monoclinic RuCsP4O12 (P21, #4) by r²SCAN -> formation energy -2.14 eV per atom
monoclinic YRbSiO4 (P21/m, #11) by HSE -> calculated least direct gap 6.24 eV, calculated band gap with spin-orbit coupling 6.25 eV
triclinic C8H10Br3NO8Pb (P-1, #2) by r2SCAN+rVV10 -> calculated band gap 3.02 eV
monoclinic NbCaF6 (C2/m, #12) by r²SCAN -> Curie temperature 0.85 K, mean field temperature 1.2 K, Curie Weiss temperature 1.2 K, magnon bandwidth 1.1 meV, spin wave stiffness 2.6 meV Å², exchange stiffness 0.01 pJ/m